Simulation summary

compound, system, functional, remark, result
the aqueous cleavage of the Si-Si bond of Si(OH)3-SiH2OH (a cluster model of silicon) by water, "3 further explicit waters, in pure water, associative path", ωB97M-V/C-PCM//B3LYP-D4, this method missed its lab check, "ΔG(separated reactants → reactant complex) at 25 °C 3.4 kJ mol⁻¹; Gibbs energy change from the separated reactants to the first intermediate (adduct) at 25 °C 92.3 kJ mol⁻¹; free energy of intermediate 2 (an adduct) with respect to the isolated reactants at 25 °C 48.0 kJ mol⁻¹; Gibbs energy of the third transition state relative to the separated reactants (Si-Si breaks and H transfer, 25 °C) 110.4 kJ/mol; relative Gibbs energy of IM3 at 25 °C (bond broken, new group bound to the center, separated reactants = 0) 56.4 kJ mol⁻¹; Gibbs free energy change at 25 °C from the separated reactants to transition state 4 (in which 3 H transfers occur) 79.8 kJ mol⁻¹"
aqueous cleavage of the Si-O bond of SiF3-OAs(OH)2 (a cluster model of arsenic-doped oxide) by F⁻, "plus 3 explicit H2O, etchant conc. 1 M, proceeding associatively", PBE0-D3(BJ)/SMD//B3LYP-D4, this method missed its lab check, "ΔG(separated reactants → reactant complex) at 25 °C 16.6 kJ mol⁻¹; free energy of the Si–F bond-forming transition state TS1 relative to the isolated reactants at 25 °C 23.1 kJ mol⁻¹; Gibbs energy change from the separated reactants to the first intermediate (adduct) at 25 °C -27.0 kJ mol⁻¹; relative free energy of TS2 at 25 °C (Si-O bond formation, separated reactants taken as zero) 1.8 kJ mol⁻¹; free energy of intermediate 2 (an adduct) with respect to the isolated reactants at 25 °C -13.2 kJ mol⁻¹; free energy of the third transition state (3 hydrogen transfers) relative to the isolated reactants at 25 °C 9.2 kJ mol⁻¹"
"the aqueous cleavage of the Si-O bond of SiH-O at a corner of the cage Si4O6, whose other corners bear H (a cluster model of hydrogen silsesquioxane) by water", "3 further explicit waters, in pure water, associative path", ωB97M-V/SMD//B3LYP-D4, this method missed its lab check, "ΔG(separated reactants → reactant complex) at 25 °C 27.4 kJ mol⁻¹; Gibbs energy change from the separated reactants to the first intermediate (adduct) at 25 °C 22.3 kJ mol⁻¹; free energy of intermediate 2 (an adduct) with respect to the isolated reactants at 25 °C 52.9 kJ mol⁻¹; product-complex free energy at 25 °C, referenced to the free reactants -53.6 kJ mol⁻¹"
H3O⁺-mediated Si–O bond hydrolysis in Si(OH)3–OSiH3 (SiO2 cluster model) in aqueous solution, "plus 3 explicit H2O, etchant conc. 1 M, proceeding associatively", LC-ωPBE-D3(BJ)/SMD//B3LYP-D4, "this method missed its lab check; probably too high, as the hydronium must stay beside the bond", "ΔG(separated reactants → reactant complex) at 25 °C 28.3 kJ mol⁻¹; Gibbs energy of activation for TS1 measured from the separated reactants (Si-O formation and H transfer, 25 °C) 86.9 kJ mol⁻¹; G(adduct intermediate) − G(separated reactants) at 25 °C 83.8 kJ mol⁻¹; ΔG(TS2, Si–O cleavage + H transfer) vs. separated reactants at 25 °C 84.5 kJ mol⁻¹; product-complex free energy at 25 °C, referenced to the free reactants 49.0 kJ mol⁻¹"
Si–Cl bond cleavage in Si(OH)3-Cl by HF in aqueous solution, "with 3 extra water molecules treated explicitly, 1 mol L⁻¹ etchant, direct pathway involving no adduct", LC-ωPBE-D3(BJ)/SMD//B3LYP-D4, this method missed its lab check, "ΔG(separated reactants → reactant complex) at 25 °C 17.5 kJ mol⁻¹; free energy of activation for Si–F bond formation with Si–Cl bond cleavage and 2 hydrogen transfers at 25 °C, measured from the isolated reactants 49.9 kJ mol⁻¹; product-complex free energy at 25 °C, referenced to the free reactants -25.1 kJ mol⁻¹"
aqueous cleavage of the Si-F bond of Si(OSiH3)3-F (a cluster model of fluorinated SiO2) by acid hydrolysis with H3O⁺, "plus 3 explicit H2O, etchant conc. 1 M, proceeding associatively", ωB97M-V/SMD//B3LYP-D4, "this method missed its lab check; probably too high, as the hydronium must stay beside the bond", "ΔG(separated reactants → reactant complex) at 25 °C 47.2 kJ mol⁻¹; free energy of the Si–O bond-forming transition state TS1 relative to the isolated reactants at 25 °C 78.8 kJ mol⁻¹; G(adduct intermediate) − G(separated reactants) at 25 °C 74.9 kJ mol⁻¹; G_rel of the second TS (Si–F bond rupture with 2 H transfers, 25 °C, isolated reactants = 0) 108.6 kJ mol⁻¹; product-complex free energy at 25 °C, referenced to the free reactants 70.8 kJ mol⁻¹"
Si–Si oxidation by HO2⁻(aq) in silicon modeled as the SiH2(OH)-SiH3 cluster, "3 extra explicit H2O, [etchant] = 1 M, multistep oxidation pathway", DLPNO-CCSD(T)/CBS//B3LYP-D4 plus ωB97M-V/SMD solvation, this method missed its lab check, "ΔG(separated reactants → reactant complex) at 25 °C -10.7 kJ mol⁻¹; free energy of the Si–O bond-forming transition state TS1 relative to the isolated reactants at 25 °C 19.5 kJ mol⁻¹; G(adduct intermediate) − G(separated reactants) at 25 °C -1.1 kJ mol⁻¹; Gibbs free energy of TS2 (Si–O formation, Si–Si and O–O cleavage, H transfer) relative to the separated reactants at 25 °C 12.2 kJ mol⁻¹; product-complex free energy at 25 °C, referenced to the free reactants -553.4 kJ mol⁻¹"
aqueous cleavage of the B-O bond of B(OH)2-OPO(OH)2 (a cluster model of borophosphosilicate glass) by HF, "plus 3 explicit H2O, etchant conc. 1 M, proceeding associatively", LC-ωPBE-D3(BJ)/SMD//B3LYP-D4, this method missed its lab check, "ΔG(separated reactants → reactant complex) at 25 °C -3.9 kJ mol⁻¹; Gibbs energy of activation for TS1 measured from the separated reactants (B-F formation and H transfer, 25 °C) 25.6 kJ mol⁻¹; G(adduct intermediate) − G(separated reactants) at 25 °C -18.3 kJ mol⁻¹; Gibbs free energy of TS2 (B–O bond cleavage) relative to the separated reactants at 25 °C 6.2 kJ mol⁻¹; product-complex free energy at 25 °C, referenced to the free reactants -12.9 kJ mol⁻¹"